First-principles data

Cr2Fe21B6 (Fm-3m)
functional: DFT (r2SCAN)
dNN(Fe–B): 2.11 Å
NN Fe–Fe separation: 2.37 Å
dNN(Cr–Fe): 2.47 Å

U2Nb3Ge4 (Pnma)
functional: DFT (r2SCAN)
dNN(Nb–Ge): 2.64 Å
NN Ge–Ge separation: 2.66 Å
dNN(U–Ge): 2.87 Å

Cs3NiF7 (P4/mbm)
functional: r2SCAN+U
dNN(Ni–F): 1.78 Å
dNN(Cs–F): 2.99 Å

MgTiCoNi (F-43m)
functional: DFT (r2SCAN)
dNN(Mg–Co): 2.59 Å
dNN(Mg–Ni): 2.59 Å
dNN(Ti–Co): 2.59 Å